Within r²SCAN with spin–orbit coupling, Ca4GeN4 (P2_1/c) is found to have a S (undoped, highest-σ direction, 900 K) of -988 uV/K, an intrinsic S at T = 900 K along the principal axis with the second-largest σ of -952 uV/K and a S (undoped, third-best conducting axis, 900 K) of -954 uV/K.
In2Se3 (P-3m1) was studied in HSE06 with spin–orbit coupling, where its Sa (undoped, 300 K) equals -766 uV/K and its Seebeck coefficient along c at zero doping and T = 300 K equals 64 uV/K.
ordered W0.75Mo0.25Se2 (P-6m2) was studied in r²SCAN with spin–orbit coupling (remark: The undoped crystal's own electrons and holes change the coefficient by 10 μV/K or more up to 10¹⁸ per cm³ at 900 K, and the second set's often at heavier doping and lower temperature too. Those values hang on the gap, and on giving electrons and holes the same relaxation time. r2SCAN usually makes a gap too narrow. HSE06 gives these bands a gap of 1.31 eV), where its Seebeck coefficient along c at zero doping and T = 600 K equals -343 uV/K and its Seebeck coefficient along c at zero doping and T = 900 K equals -169 uV/K.
Within HSE06 with spin–orbit coupling, BaCdSbF (P4/nmm) is found to have a Sa (undoped, 300 K) of -348 uV/K and a Seebeck coefficient along c at zero doping and T = 300 K of -1169 uV/K.
MgSb4Te7 (P-3m1) was studied in r²SCAN with spin–orbit coupling (remark: The undoped crystal's own electrons and holes change the coefficient by 10 μV/K or more up to 10¹⁸ per cm³ at 300 K, up to 10¹⁹ at 600 K and up to 10²⁰ at 900 K, and the second set's often at heavier doping and lower temperature too. Those values, of which some even have their sign reversed, hang on the gap, and on giving electrons and holes the same relaxation time. r2SCAN can close a real gap. HSE06 gives these bands a gap of 0.12 eV), where its undoped Seebeck coefficient at 600 K equals -17 uV/K and its undoped Seebeck coefficient at 900 K equals -7 uV/K.
CuHg2BSe4 (I-4) was studied in HSE06 with spin–orbit coupling, where its undoped Seebeck coefficient at 300 K equals -844 uV/K, its undoped Seebeck coefficient at 600 K equals -422 uV/K and its undoped Seebeck coefficient at 900 K equals -280 uV/K.
Within HSE06 with spin–orbit coupling, intermetallic TiRuIrIn (F-43m) is found to have an undoped Seebeck coefficient at 300 K of 99 uV/K, an undoped Seebeck coefficient at 600 K of 65 uV/K and an undoped Seebeck coefficient at 900 K of 65 uV/K.
CdBeTe2 (Pmn21) was studied in HSE06 with spin–orbit coupling, where its Sa (undoped, 900 K) equals 498 uV/K, its undoped thermopower at 900 K with ∇T along b equals -1173 uV/K and its Seebeck coefficient along c at zero doping and T = 900 K equals 213 uV/K.
intermetallic Li4Ba3Sn8 (C2/m) was studied in r²SCAN with spin–orbit coupling (remark: The undoped crystal's own electrons and holes change the coefficient by 10 μV/K or more up to 10²⁰ per cm³ at 300 K, up to 10²¹ at 600 K and up to 10²¹ at 900 K, and the second set's often at heavier doping and lower temperature too. Those values, of which some even have their sign reversed, hang on the overlap, and on giving electrons and holes the same relaxation time. r2SCAN can close a real gap. HSE06 gives these bands no gap), where its intrinsic S at T = 300 K along the principal axis with the second-largest σ equals -11 uV/K, its intrinsic S at T = 600 K along the principal axis with the second-largest σ equals -12 uV/K and its intrinsic S at T = 900 K along the principal axis with the second-largest σ equals -4 uV/K.
Ge4SiS6 (Cc) was studied in HSE06 with spin–orbit coupling, where its S (undoped, highest-σ direction, 900 K) equals -833 uV/K, its intrinsic S at T = 900 K along the principal axis with the second-largest σ equals -243 uV/K and its S (undoped, third-best conducting axis, 900 K) equals 222 uV/K.
the barium silver bismuth telluride BaAgBiTe3 (P2_1/m) was studied in r²SCAN with spin–orbit coupling (remark: The undoped crystal's own electrons and holes change the coefficient by 10 μV/K or more up to 10¹⁸ per cm³ at 300 K, up to 10¹⁹ at 600 K and up to 10²⁰ at 900 K, and the second set's often at heavier doping and lower temperature too. Those values, of which some even have their sign reversed, hang on the gap, and on giving electrons and holes the same relaxation time. r2SCAN usually makes a gap too narrow. HSE06 gives these bands a gap of 0.54 eV), where its S (undoped, third-best conducting axis, 600 K) equals -14 uV/K.
Ge2As2Se5 (P-3m1) was studied in HSE06 with spin–orbit coupling, where its undoped Seebeck coefficient at 300 K equals -75 uV/K, its undoped Seebeck coefficient at 600 K equals 7 uV/K and its undoped Seebeck coefficient at 900 K equals -7 uV/K.
Within r²SCAN with spin–orbit coupling, the gallium selenide GaSe (P-6m2) is found to have a Sa (undoped, 600 K) of -954 uV/K and a Seebeck coefficient along c at zero doping and T = 600 K of 676 uV/K.
Within HSE06 with spin–orbit coupling, the indium selenide In2Se5 (Cc) is found to have an undoped Seebeck coefficient at 900 K of -772 uV/K.
Within r²SCAN with spin–orbit coupling, PbC12N4H10Cl2 (P-1) is found to have a S (undoped, highest-σ direction, 900 K) of -622 uV/K, an intrinsic S at T = 900 K along the principal axis with the second-largest σ of 444 uV/K and a S (undoped, third-best conducting axis, 900 K) of 275 uV/K.
Within r²SCAN with spin–orbit coupling, the calcium gallium germanide CaGaGe (P6_3/mmc) (remark: The undoped crystal's own electrons and holes change the coefficient by 10 μV/K or more up to 10²¹ per cm³ at 300 K, up to 10²¹ at 600 K and up to 10²¹ at 900 K, and the second set's often at heavier doping and lower temperature too. Those values, of which some even have their sign reversed, hang on the overlap, and on giving electrons and holes the same relaxation time. r2SCAN can close a real gap. HSE06 gives these bands no gap) is found to have an undoped Seebeck coefficient at 300 K of -18 uV/K.